crystal & functional & remark & result \\
\hline
GaN–amorphous Al0.5In0.5O0.91N0.39 interface & r²SCAN with hybrid band edges & a learned potential made the glass; this method failed a lab check: barrier for electrons & conduction band offset (insulator relative to the semiconductor) -0.626 eV \\
Na contact to InAs(001) & r²SCAN with HSE06 band edges & this method failed a lab check: a barrier's change between two contacts on one III–V crystal; this method failed a lab check: a barrier's change between two nitrides or other such compounds on Si or Ge & Ec − EF at the interface -0.882 eV; EF − Ev at the interface 1.13 eV \\
I-42d CaGeN2(001) with a Cmcm ZrGe2(010) overlayer & r²SCAN+rVV10 with HSE06 band edges & this method failed a lab check: a barrier's change between two metals on one substrate & Ec − EF at the interface 1.78 eV; EF − Ev at the interface 2.23 eV \\
Na contact to InP(110) & r²SCAN with HSE06 band edges & this method failed a lab check: a barrier's change between two contacts on one III–V crystal; this method failed a lab check: a barrier's change between two nitrides or other such compounds on Si or Ge & Ec − EF at the interface -0.0403 eV; EF − Ev at the interface 1.38 eV \\
C2/c SrSiO3(10-1) with a Fm-3m Pd(111) overlayer & r²SCAN+rVV10 with HSE06 band edges & this method failed a lab check: a barrier's change between two metals on one substrate & Ec − EF at the interface 2.67 eV; EF − Ev at the interface 3.79 eV \\
P-4m2 Si3Ge(112) [diamond structure (110)] with a P6_3/mmc Mg(0001) overlayer & r²SCAN+rVV10 with HSE06 band edges & this method failed a lab check: a barrier's change between two metals on one substrate & Ec − EF at the interface 0.344 eV; EF − Ev at the interface 0.481 eV \\
Cmc2_1 Ca3Ti2O7(100) with a Fm-3m Ca(100) overlayer & r²SCAN+rVV10 with HSE06 band edges & this method failed a lab check: a barrier's change between two metals on one substrate & Ec − EF at the interface 0.240 eV; EF − Ev at the interface 3.79 eV \\
Fm-3m ScN(100) with a Fm-3m Au(110) overlayer, fit 2 & r²SCAN+rVV10 with HSE06 band edges & this method failed a lab check: a barrier's change between two metals on one substrate & Ec − EF at the interface 0.0640 eV; EF − Ev at the interface 0.859 eV \\
YSi contact to BeTe(001) & r²SCAN with HSE06 band edges & this method failed a lab check: a barrier's change between two contacts on one III–V crystal; this method failed a lab check: a barrier's change between two nitrides or other such compounds on Si or Ge & Ec − EF at the interface 1.26 eV; EF − Ev at the interface 1.15 eV \\
Fm-3m K2S(110) with a Pm-3m ThTe(110) overlayer, fit 2 & r²SCAN+rVV10 with HSE06 band edges & this method failed a lab check: a barrier's change between two metals on one substrate & Ec − EF at the interface 0.238 eV; EF − Ev at the interface 3.12 eV \\
Sn(100)–ThO2(110) (fluorite type) interface & r²SCAN+rVV10 with HSE06 band edges & - & Ec − EF at the interface 2.62 eV \\
P4_32_12 ZnP2(001) with a Pm-3n Nb3Sn(100) overlayer & r²SCAN+rVV10 with HSE06 band edges & this method failed a lab check: a barrier's change between two metals on one substrate & Ec − EF at the interface 1.01 eV; EF − Ev at the interface 1.11 eV \\
Cmce P(010) with a Cmcm TiSi2(001) overlayer & r²SCAN+rVV10 with HSE06 band edges & this method failed a lab check: a barrier's change between two metals on one substrate & Ec − EF at the interface 0.396 eV; EF − Ev at the interface -0.00286 eV \\
F-43m SiC(100) with a P2_1/m HfTe3(001) overlayer & r²SCAN+rVV10 with HSE06 band edges & this method failed a lab check: a barrier's change between two metals on one substrate & Ec − EF at the interface -0.144 eV; EF − Ev at the interface 2.37 eV \\
Nb(110)–Al2O3(0001) (corundum structure) interface & r²SCAN+rVV10 with HSE06 band edges & - & Ec − EF at the interface 3.97 eV \\
R3m InGaZnO4(11-20) with a Cmcm ScGe2(021) overlayer & r²SCAN+rVV10 with HSE06 band edges & this method failed a lab check: a barrier's change between two metals on one substrate & Ec − EF at the interface 0.00716 eV; EF − Ev at the interface 2.98 eV \\
Pmmn RuB2(001) on I4/mmm K2MgH4(001), fit 2 & r²SCAN+rVV10 with HSE06 band edges & this method failed a lab check: a barrier's change between two metals on one substrate & Ec − EF at the interface 1.07 eV; EF − Ev at the interface 3.53 eV \\
Cc Cu2SnS3(010) with a Pnma TiSi(001) overlayer & r²SCAN+rVV10 with HSE06 band edges & this method failed a lab check: a barrier's change between two metals on one substrate & Ec − EF at the interface -0.107 eV; EF − Ev at the interface 0.709 eV \\
Fm-3m TiN(100) on R-3m RbYS2(10-14) & r²SCAN+rVV10 with HSE06 band edges & this method failed a lab check: a barrier's change between two metals on one substrate & Ec − EF at the interface 0.515 eV; EF − Ev at the interface 2.71 eV \\
Er3Si5 contact to BeTe(110) & r²SCAN with HSE06 band edges & this method failed a lab check: a barrier's change between two contacts on one III–V crystal; this method failed a lab check: a barrier's change between two nitrides or other such compounds on Si or Ge; 4f levels left out & Ec − EF at the interface 1.74 eV; EF − Ev at the interface 0.670 eV \\
P4_2/mbc SeO2(100) with a P6/mmm YSi2(10-11) overlayer & r²SCAN+rVV10 with HSE06 band edges & this method failed a lab check: a barrier's change between two metals on one substrate & Ec − EF at the interface 1.98 eV; EF − Ev at the interface 3.04 eV \\
R-3m Al4C3(0001) with an I4_1md TaP(101) overlayer & r²SCAN+rVV10 with HSE06 band edges & this method failed a lab check: a barrier's change between two metals on one substrate & Ec − EF at the interface 0.827 eV; EF − Ev at the interface 1.32 eV \\
W contact to AlSb(110) & r²SCAN with HSE06 band edges & this method failed a lab check: a barrier's change between two contacts on one III–V crystal; this method failed a lab check: a barrier's change between two nitrides or other such compounds on Si or Ge & Ec − EF at the interface 0.842 eV; EF − Ev at the interface 0.729 eV \\
P-62m CaP(10-10) with a P6/mmm LaGa2(0001) overlayer & r²SCAN+rVV10 with HSE06 band edges & this method failed a lab check: a barrier's change between two metals on one substrate & Ec − EF at the interface 0.408 eV; EF − Ev at the interface 0.619 eV \\